Simulation summary

Calculations on the aqueous conversion of [Ru(NO3)(OH)3(H2O)2] (octahedral, triplet, ligand bound by 1 O) to [Ru(NO3)(OH)3(H2O)2] (octahedral, singlet, ligand bound by 1 O) (ligand, in any protonation state: nitrate) with r²SCAN-D4/SMD//B3LYP-D4 with no outer waters (remark: not checked against measurements) yield a standard Gibbs energy change at 25 °C of 18.0 kJ/mol. Calculations on the aqueous conversion of [Ru(C2H5O7P2)(OH)(H2O)2] (octahedral, triplet, ligand bound by 1 alcohol O and 2 phosphoryl O, protonated at phosphoryl O ×2) to [Ru(C2H6O7P2)(OH)2(H2O)2] (octahedral, triplet, ligand bound by 2 phosphoryl O, protonated at alcohol O and phosphoryl O ×2) (balanced by liquid water; ligand, in any protonation state: 1-hydroxyethane-1,1-diphosphonate) with ωB97M-V/SMD//B3LYP-D4 with no outer waters (remark: not checked against measurements) yield a standard Gibbs energy change at 25 °C of 9.9 kJ/mol. Calculations on the aqueous conversion of [La(C2H4NO2)2(H2O)5]⁺ (capped square antiprismatic, singlet, ligand bound by 2 amine N and 2 carboxyl O) to [La(C2H4NO2)2(H2O)6]⁺ (capped square antiprismatic, singlet, ligand bound by 1 amine N and 2 carboxyl O) (balanced by liquid water; ligand, in any protonation state: glycinate) with ωB97M-V/SMD//B3LYP-D4 with no outer waters (remark: not checked against measurements) yield a standard Gibbs energy change at 25 °C of 15.8 kJ/mol. With r²SCAN-D4/SMD//B3LYP-D4 with no outer waters, we obtain for the aqueous conversion of [La(C2HO4)(H2O)7]²⁺ (capped square antiprismatic, singlet, ligand bound by 2 carboxyl O, protonated at carboxyl O) to [La(C2HO4)(H2O)8]²⁺ (capped square antiprismatic, singlet, ligand bound by 1 carboxyl O, protonated at carboxyl O) (balanced by liquid water; ligand, in any protonation state: oxalate) (remark: not checked against measurements) a standard Gibbs energy change at 25 °C of 6.4 kJ/mol. Calculations on the aqueous conversion of [Ce(H3SiO4)2(H2O)6]²⁺ (dodecahedral, singlet, ligand bound by 2 O, protonated at O ×6) to [Ce(H3SiO4)2(H2O)5]²⁺ (dodecahedral, singlet, ligand bound by 2 O and 1 OH, protonated at O ×5 and coordinated O) (balanced by liquid water; ligand, in any protonation state: silicate) with r²SCAN-D4/SMD//B3LYP-D4 with no outer waters (remark: not checked against measurements) yield a standard Gibbs energy change at 25 °C of 11.7 kJ/mol. Calculations on the aqueous conversion of [Hg(NO3)2(H2O)4] (distorted octahedral, singlet, ligand bound by 2 O) to [Hg(NO3)2(H2O)3] (octahedral, singlet, ligand bound by 3 O) (balanced by liquid water; ligand, in any protonation state: nitrate) with PBE0-D3(BJ)/SMD//B3LYP-D4 with no outer waters (remark: not checked against measurements) yield a standard Gibbs energy change at 25 °C of -7.4 kJ/mol. With PBE0-D3(BJ)/SMD//B3LYP-D4 with no outer waters, we obtain for the aqueous conversion of [La(H3SiO4)(OH)(H2O)6]⁺ (square antiprismatic, singlet, ligand bound by 1 O, protonated at O ×3) to [La(H3SiO4)(OH)(H2O)5]⁺ (capped trigonal prismatic, singlet, ligand bound by 1 O, protonated at O ×3) (balanced by liquid water; ligand, in any protonation state: silicate) (remark: not checked against measurements) a standard Gibbs energy change at 25 °C of 5.0 kJ/mol. With ωB97M-V/SMD//B3LYP-D4 with no outer waters, we obtain for the aqueous conversion of [Co(C5H7O2)(OH)(H2O)3]⁺ (octahedral, singlet, ligand bound by 2 carbonyl O) to [Co(C5H7O2)(OH)(H2O)3]⁺ (octahedral, quintet, ligand bound by 2 carbonyl O) (ligand, in any protonation state: acetylacetonate) (remark: not checked against measurements) a standard Gibbs energy change at 25 °C of 29.4 kJ/mol. Calculations on the aqueous conversion of [Sr(C4H4O6)(H2O)6] (dodecahedral, singlet, ligand bound by 2 carboxyl O, protonated at alcohol O ×2) to [Sr(C4H4O6)(H2O)7] (capped square antiprismatic, singlet, ligand bound by 2 carboxyl O, protonated at alcohol O ×2) (balanced by liquid water; ligand, in any protonation state: L-tartrate) with r²SCAN-D4/SMD//B3LYP-D4 with no outer waters (remark: not checked against measurements) yield a standard Gibbs energy change at 25 °C of 9.2 kJ/mol. Calculations on the aqueous conversion of [Sb(C6H4O7)(H2O)2]⁻ (roughly square pyramidal, singlet, ligand bound by 1 alcohol O and 2 carboxyl O) to [Sb(C6H5O7)(OH)(H2O)]⁻ (square pyramidal, singlet, ligand bound by 1 alcohol O and 2 carboxyl O, protonated at carboxyl O) (balanced by liquid water; ligand, in any protonation state: citrate) with LC-ωPBE-D3(BJ)/SMD//B3LYP-D4 with no outer waters (remark: not checked against measurements) yield a standard Gibbs energy change at 25 °C of -5.5 kJ/mol. Calculations on the aqueous conversion of [Ce(C2H4NO2)(H2O)6]²⁺ (dodecahedral, doublet, ligand bound by 1 O on N and 1 carbonyl O, protonated at amide N) to [Ce(C2H4NO2)(H2O)7]²⁺ (capped square antiprismatic, doublet, ligand bound by 1 O on N and 1 carbonyl O, protonated at amide N) (balanced by liquid water; ligand, in any protonation state: acetohydroxamate) with PBE0-D3(BJ)/SMD//B3LYP-D4 with no outer waters (remark: not checked against measurements) yield a standard Gibbs energy change at 25 °C of 1.5 kJ/mol. With ωB97M-V/SMD//B3LYP-D4 with 12 explicit outer waters and a learned potential's vibrations, we obtain for the aqueous conversion of [Ca(SO4)(OH)(H2O)5]⁻ (capped trigonal prismatic, singlet, ligand bound by 1 sulfuryl O) to [Ca(SO4)(OH)(H2O)5]⁻ (pentagonal bipyramidal, singlet, ligand bound by 1 sulfuryl O) (ligand, in any protonation state: sulfate) (remark: not checked against measurements; unsure by about 10 kJ/mol) a standard Gibbs energy change at 25 °C of 14.0 kJ/mol. With PBE0-D3(BJ)/SMD//B3LYP-D4 with no outer waters, we obtain for the aqueous conversion of [Ce(C2O4)3(H2O)2]³⁻ (distorted dodecahedral, doublet, ligand bound by 6 carboxyl O) to [Ce(C2O4)3(H2O)3]³⁻ (capped square antiprismatic, doublet, ligand bound by 6 carboxyl O) (balanced by liquid water; ligand, in any protonation state: oxalate) (remark: not checked against measurements) a standard Gibbs energy change at 25 °C of 20.9 kJ/mol. With ωB97M-V/SMD//B3LYP-D4 with no outer waters, we obtain for the aqueous conversion of [V(C2H5O7P2)(OH)(H2O)3]⁻ (octahedral, triplet, ligand bound by 2 phosphoryl O, protonated at alcohol O and phosphoryl O) to [V(C2H5O7P2)(OH)(H2O)2]⁻ (octahedral, triplet, ligand bound by 3 phosphoryl O, protonated at alcohol O and phosphoryl O) (balanced by liquid water; ligand, in any protonation state: 1-hydroxyethane-1,1-diphosphonate) (remark: not checked against measurements) a standard Gibbs energy change at 25 °C of 3.6 kJ/mol. With r²SCAN-D4/SMD//B3LYP-D4 with no outer waters, we obtain for the aqueous conversion of [Ge(H3SiO4)2(OH)4]²⁻ (octahedral, singlet, ligand bound by 2 O, protonated at O ×6) to [Ge(H2SiO4)(H3SiO4)(OH)3]²⁻ (trigonal bipyramidal, singlet, ligand bound by 2 O, protonated at O ×5) (balanced by liquid water; ligand, in any protonation state: silicate) (remark: not checked against measurements) a standard Gibbs energy change at 25 °C of 0.5 kJ/mol.